First-principles data

PtTeSe [P3m1], spin-orbit: if heavy / the Boltzmann equation for a metal (r2SCAN, scaled by Ziman's formula, with PBEsol's spin-orbit correction) / r2SCAN Ziman electron-phonon resistivity at 77 K, SOC-corrected where applicable: 9.32 μΩ·cm
Zn2KSb2 [I4/mmm], spin-orbit: if heavy / the Boltzmann equation for a metal (r2SCAN, scaled by Ziman's formula, with PBEsol's spin-orbit correction) / r2SCAN Ziman electron-phonon resistivity at 77 K, SOC-corrected where applicable: 7.98 μΩ·cm
PtTe2 (platinum ditelluride) [R-3m], spin-orbit: if heavy / the Boltzmann equation for a metal (r2SCAN, scaled by Ziman's formula, with PBEsol's spin-orbit correction) / r2SCAN Ziman electron-phonon resistivity at 77 K, SOC-corrected where applicable: 20.56 μΩ·cm
TaZrHf2B4 [Pm], spin-orbit: if heavy / the Boltzmann equation for a metal (r2SCAN, scaled by Ziman's formula, with PBEsol's spin-orbit correction) / r2SCAN Ziman electron-phonon resistivity at 77 K, SOC-corrected where applicable: 1.74 μΩ·cm
Ta2B [I4/m], spin-orbit: if heavy / the Boltzmann equation for a metal (r2SCAN, scaled by Ziman's formula, with PBEsol's spin-orbit correction) / r2SCAN Ziman electron-phonon resistivity at 77 K, SOC-corrected where applicable: 2.89 μΩ·cm
ScHf3B2BiS [P3m1], spin-orbit: if heavy / the Boltzmann equation for a metal (r2SCAN, scaled by Ziman's formula, with PBEsol's spin-orbit correction) / r2SCAN Ziman electron-phonon resistivity at 77 K, SOC-corrected where applicable: 6.20 μΩ·cm
Zn2Pt3Ba [P6/mmm], spin-orbit: if heavy / the Boltzmann equation for a metal (r2SCAN, scaled by Ziman's formula, with PBEsol's spin-orbit correction) / r2SCAN Ziman electron-phonon resistivity at 77 K, SOC-corrected where applicable: 2.54 μΩ·cm
HfAs [R3m], spin-orbit: if heavy / the Boltzmann equation for a metal (r2SCAN, scaled by Ziman's formula, with PBEsol's spin-orbit correction) / r2SCAN Ziman electron-phonon resistivity at 77 K, SOC-corrected where applicable: 9.54 μΩ·cm
Bi4In2YLa [Pm], spin-orbit: if heavy / the Boltzmann equation for a metal (r2SCAN, scaled by Ziman's formula, with PBEsol's spin-orbit correction) / r2SCAN Ziman electron-phonon resistivity at 77 K, SOC-corrected where applicable: 9.70 μΩ·cm
fluorite-type Sn2Pt, spin-orbit: if heavy / the Boltzmann equation for a metal (r2SCAN, scaled by Ziman's formula, with PBEsol's spin-orbit correction) / r2SCAN Ziman electron-phonon resistivity at 77 K, SOC-corrected where applicable: 3.02 μΩ·cm
Pt4TeSe4 [P-3m1], spin-orbit: if heavy / the Boltzmann equation for a metal (r2SCAN, scaled by Ziman's formula, with PBEsol's spin-orbit correction) / r2SCAN Ziman electron-phonon resistivity at 77 K, SOC-corrected where applicable: 10.28 μΩ·cm
La4Ir2Sn3Ge2 [C2/m] / the Boltzmann equation for a metal (r2SCAN, scaled by Ziman's formula, with PBEsol's spin-orbit correction) / r2SCAN Ziman electron-phonon resistivity at 77 K, SOC-corrected where applicable: 49.58 μΩ·cm